Calculated properties

Task: estimate the PET-MAD-S 1.6 (machine-learned potential) result for IrAgCu<sub>6</sub> in P4/mmm.
Answer: elastic stiffness constant C<sub>44</sub> 88.01 GPa, Voigt-Reuss-Hill Poisson ratio ν<sub>VRH</sub> 0.325, speed of sound (longitudinal, polycrystalline) 4.518 km s⁻¹, S-wave velocity of the polycrystalline material 2.303 km s⁻¹ and Debye temperature from elastic constants 330.2 K

Q: What does vdW-DF2 give for PbRuTeO<sub>6</sub> in P312 (P = 10 GPa)?
A: The largest atomic spin magnetic moment is 1.379 Bohr magnetons.

Q: What does WC give for TaZnSi<sub>2</sub> in P4/mmm?
A: The N(E) within ~0.2 eV of E<sub>F</sub> is 0.646 states/eV per atom.

Q: What does HSE06+BSE give for RbLaF4 in P4/mmm (remark: doubtful)?
A: The lowest direct exciton binding energy is 2.247 eV, the lowest bright exciton energy is 6.648 eV and the BSE refractive index at 589 nm is 1.589.